Computed values

At the DFT-r2SCAN level, Hf diffusion in bulk hcp Ru (remark: this method missed its lab check) shows a migration energy of the substitutional hafnium–ruthenium vacancy complex of 2.36 eV.
According to DFT-HSE06, Co_i in Al2SbAs (P-4m2) (alloy with an ordered atomic arrangement) (remark: a lower state may be missing; a further charge may be stable; this method missed its lab check) has a most positive stable charge state of 1 e and a lowest thermodynamically stable charge state of 0.00 e.
At the DFT-r2SCAN level, Ru_i in wurtzite gallium(III) nitride (charge 0, atom: Ga with 3 N at 1.89 to 2.16 Å and 1 Ru at 2.25 Å, 2.2 Å from the defect) (remark: the ground state's spin is unsure) shows a ground-state q_Bader(Ga) of 1.34 e and a Bader charge difference Δq of Ga (defective minus pristine crystal) of -0.27 e.
At the rev-vdW-DF2 level, the band of the antisymmetric deformation of CH3 bonded to Si (6 modes per cell) at the reacting site before the step O-H* + HfCl4 → O-HfCl3* + HCl on trimethylsilylated α-cristobalite SiO2(101) (2.4 OSiMe3/nm², 2.4 OH/nm²) (cell covering 1.6 square nanometres) (remark: not checked against measurements; one of several forms of this termination) shows a surface-normal component of the infrared intensity per cell of 4.0 km/mol.
According to rev-vdW-DF2, an ordered monolayer of the alkyne C10H18 (R-C≡CH → RCC* + ½ H2, R = octyl) on clean Al(111) (packing density 4.15 molecules/nm², 2 per supercell) (remark: not checked against measurements; a thicker slab binds a little more weakly) has an energy change per molecule on reaction of the gas with the uncoated surface (negative if energy is released) of -1.12 eV and a SAM formation energy per area vs the unfunctionalized surface and gas-phase precursor (favorable when negative) of -4.7 eV/nm².
According to ωB97X-D3(BJ), the reactant complex of the gas-phase abstraction Co(Me-amd)2 + H → Co(CH3NC(CH3)NCH2)(Me-amd) + H2 (triplet; Me-amd: N,N'-dimethylacetamidinate) has a S − S(separated reactants) at 298 K and 1 bar of -106.4 J/(mol K), a Co–H bond length (additional bond between the reactants) of 1.49 angstrom, a Mayer bond index of the additional Co–H bond joining the two reactants of 0.89, a sum of Hirshfeld charges on the atoms of the first reactant of 0.07 e and a sum of atomic spin populations over the first reactant of 2.10.
According to RPBE//rev-vdW-DF2, H2O2* → OOH* + H* on Rh(111) already carrying 3.0 × 10¹⁴ CH2CHCH2/cm² (1.01 nm² of surface per periodic cell) (remark: any barrier to entering the layer is left out; a reactant or product has no intact minimum) has an apparent activation energy relative to the gas-phase reactant of 0.83 eV.
According to DFT-HSE06, the Be_Ga-V_As associate in ZB gallium(III) arsenide (spin-polarized, total moment 0 μB at charge state +2 and 1 μB at charge state +1) (remark: one charge is never the lowest (negative U); such values missed their lab check) has a structural relaxation energy of the q = +2 state from the atomic positions of the q = +1 state of 0.50 eV, a HR factor, q = +2, starting at the q = +1 geometry of 39, an effective phonon energy at charge +2, +2/+1 configuration coordinate of 12 meV, a structural relaxation energy of the q = +1 state from the atomic positions of the q = +2 state of 0.36 eV, a HR factor, q = +1, starting at the q = +2 geometry of 31 and an effective phonon energy at charge +1, +2/+1 configuration coordinate of 11 meV.
According to rev-vdW-DF2, the surface step SiI* + H* → HI* + Si* over Co/Si-terminated CoSi2(110) (remark: this method missed its lab check; only an estimate, as no saddle converged) has a ΔE‡ from the separately adsorbed reactants of 1.64 eV.
According to HSE06-D3(BJ)//r²SCAN+rVV10, the reaction SiH2Cl2(g) → SiH2Cl* + Cl* (dissociative adsorption; SiH2Cl goes to the N atom and Cl to the In atom) at two bonded surface atoms (bare In and bare N) on bare InN(10-10) (cell cross-section 1.61 nm² parallel to the surface) (remark: not checked against measurements) has a reaction energy relative to the separated reactants of -3.46 eV.
According to DD-PBE0 on HSE06 geometries, Li on Zn's site next to Zn on Ga's site in InGaZnO4 (P2/m) (Ga and Zn ordered in rows, charge +1, spin 3/2, about C1 symmetry, nucleus: Ga with 5 O at 1.87 to 2.14 Å, 1.91 Å from the atom with the most spin) has a net unpaired spin inside the atomic Voronoi polyhedron of -0.011 electrons.
At the DFT-r2SCAN level, a Zn atom (bonded to 4 O; to 5 O without the defect; 3.78 Å from the defect) at an O vacancy with one H 4.0 Å away (charge -1; as H on metal; the missing O was bonded to 2 Ga and 2 Zn; the metals nearest to the vacant site are Ga at 1.3 Å, Zn at 1.8 Å, Zn at 2.0 Å, Zn at 3.1 Å and Ga at 3.6 Å) in amorphous InGaZnO_x (In/Ga/Zn molar ratio 1/3/6) (remark: not checked against measurements; a learned potential made the glass; metals trap two of the electrons, and in HSE06 such forms are almost never as stable as charge +1; includes a lasting rearrangement of the glass; without the cell's charged background, about 0.2 eV higher per unit of positive charge; with the core hole its sign may differ) shows an initial-state Zn 1s core-level binding energy shift relative to the Zn average in the defect-free film of -0.20 eV and an initial-state chemical shift of the Zn 1s XPS binding energy from the same atom's defect-free value of -0.10 eV.
At the HSE06 (relaxed in HSE06) + transition-state theory with r²SCAN prefactors level, O-vacancy defect in a-In-Ga-Zn-O of metal composition In:Ga:Zn = 3:1:1 (atomic) (168-atom supercell, sample 7) (remark: a learned potential made the glass; not checked against measurements; the highest saddle's energy is only estimated; corrected for the glass's own relaxation) shows a log10(D [cm²/s]) (q = +2, T = 100 °C) of -16.0, a log10(D [cm²/s]) (q = +2, T = 200 °C) of -12.7, a log10(D [cm²/s]) (q = +2, T = 300 °C) of -10.6 and a log10(D [cm²/s]) (q = +2, T = 400 °C) of -9.1.
At the DFT-r2SCAN level, In on Si's site in Ti3SiC2 (P63/mmc) shows a partial charge on indium from Bader analysis of -0.62 e, a local magnetic moment on In of 0 μ_B, a defect relaxation volume of 8.3 Å³, a d_min(In-Ti) of 2.77 angstrom and a d_min(In-Si) of 3.07 angstrom.
According to TASK, Zn substituting for Al near the a-Al2O3/a-InGaZnO4 interface (z = 0.0 Å into a-InGaZnO4 (z = 0 at interface 1), bonding neighbors: 5 O) (remark: one site in one model; a metastable level in HSE06; the glass itself may hold the carrier; the same calculation in HSE06 missed its lab check) has an E(0/-1) − EV, with EV of amorphous InGaZnO4 of 0.34 eV.
According to ωB97M-V//PBE0-D3(BJ), the gas-phase reaction [ZnCl(OAc)]2 → 2 ZnCl(OAc) (remark: not checked against measurements) has a ΔG_rxn at 500 K and 1 bar of 21 kJ mol⁻¹ and a ΔG_rxn at 700 K and 1 bar of -17 kJ mol⁻¹.